Crystal, Symmetry, Method, Remark, "Energy of mixing ΔE_mix (reference states: HfZr3N4 and HfZr3C4, both in space group I4/mmm) [meV/atom]"
Zr3HfC3N, "C2/m, monoclinic", PBE+rVV10L, doubtful: it includes the strain energy of another functional's geometry, -45.63